Computed values

Cd2OSe (space group I-42d), In on Cd's site, in the growth that favours it most; r²SCAN with HSE06 band edges (remark: further charges may be stable); E_f(q = +1, EF = E_VBM): -0.80 eV; E_f(q = 0, EF = E_VBM): 0.03 eV
rhombohedral ZnTiF6 (space group R-3), Li substituting for Zn; r²SCAN with HSE06 band edges (remark: further charges may be stable); (0/−) CTL above the VBM: 1.77 eV; (0/−) CTL below the CBM: 4.77 eV
monoclinic BaGa2Ge2O8 (space group P2_1/c); r2SCAN; calculated smallest direct gap: 4.12 eV
Rb4Mg3H10 (space group Cmce), interstitial Li, in equilibrium with the phases into which the crystal would decompose; r²SCAN with HSE06 band edges (remark: further charges may be stable); formation energy for EF in the middle of the band gap: 0.50 eV
Co5Ga3 (space group Cmmm), (110) surface, ending in CoGa over CoGa and 2 Co; r2SCAN; WF: 4.52 eV
AlB2-type ZrB2 (space group P6/mmm), neutral Zr vacancy, Zr-rich; r2SCAN; energy of formation with atoms fixed at their unrelaxed positions: 5.61 eV; change in net magnetisation: 0.0 Bohr magnetons
AgBF4 (space group Pnma), (001) surface, ending in F over F and Ag; r2SCAN; calculated electronic band gap of the surface: 3.70 eV
hexagonal La3ZnGaSe7 (space group P6_3), Li substituting for Zn; r²SCAN+rVV10 with HSE06 band edges; (0/−) CTL above the VBM: 0.03 eV; (0/−) CTL below the CBM: 2.42 eV
rhombohedral Ba3Sc4O9(02-27) surface (space group R-3), Ba (out of Ba3Sc4O7) termination above O, Ba2Sc4O7 (out of Ba3Sc4O7) and O; r2SCAN; outward relaxation of surface Ba atoms relative to the slab center: -0.19 Å
C16H8F4N2S2 (space group P21/c), N vacancy, in equilibrium with the phases into which the crystal would decompose; r²SCAN+rVV10 with HSE06 band edges; E_f(q = +1, EF = E_VBM): 1.57 eV; E_f(q = 0, EF = E_VBM): 1.67 eV; E_f(q = -1, EF = E_VBM): 4.41 eV
β-Ga2O3 (space group C2/m), Cl on O's site next to S on O's site; HSE06; binding energy (Fermi level in the middle of the gap, positive = bound): 0.01 eV; binding energy (Fermi level at the conduction band minimum, positive = bound): 0.01 eV; binding energy (neutral defects, positive = bound): 0.01 eV
rhombohedral HgGa4P4Se(0001) surface (space group R3m), half a layer of Hg termination above Se, from the bulk band edges; r2SCAN; electron affinity (EA): 3.68 eV
orthorhombic MgHg2S3 (space group Cmc2_1), Li substituting for Hg; r²SCAN+rVV10 with HSE06 band edges (remark: further charges may be stable); (+/−) CTL above the VBM: 0.16 eV; (+/−) CTL below the CBM: 1.59 eV
cubic Sr4P2Se (space group Fd-3m), neutral Se-site vacancy, Se-rich limit; r²SCAN+rVV10; energy of formation with atoms fixed at their unrelaxed positions: 4.45 eV; change in net magnetisation: 0.0 Bohr magnetons
monoclinic BaPd(SO4)2 (space group C2/m), F substituting for O, 4i site at (0.36, 0, 0.03), under the growth conditions most favorable for the defect; r²SCAN with HSE06 band edges; E_f(q = +1, EF = E_VBM): -0.76 eV; E_f(q = 0, EF = E_VBM): 1.39 eV; E_f(q = -1, EF = E_VBM): 3.61 eV
tetragonal Li2Sr3(101) surface (space group P4_2/mnm), Li termination above Sr; r2SCAN; outward relaxation of surface Li atoms relative to the slab center: -0.17 Å